DFT results

[r2SCAN+rVV10] NaBiSe2 (space group R-3m, No. 166): field gradient Vzz (Na) = -0.093 ×10²¹ V/m², field gradient's asymmetry (Na) = 0.00, quadrupole coupling size (Na) = 0.233 MHz, highest NQR line (Na) = 0.117 MHz, field gradient Vzz (Bi) = 2.39 ×10²¹ V/m², field gradient's asymmetry (Bi) = 0.00
[r2SCAN meta-GGA] copper magnesium tin selenide (space group Pmn21, No. 31): electrons per atom (filled shells, Cu 3d) = 9.8, band centre from the valence band top (filled shells, Cu 3d) = -1.76 eV, electrons per atom (filled shells, Sn 5s) = 1.3, band centre from the valence band top (filled shells, Sn 5s) = -8.62 eV, electrons per atom (filled shells, Sn 5p) = 2.0, electrons per atom (filled shells, Se 4p) = 4.9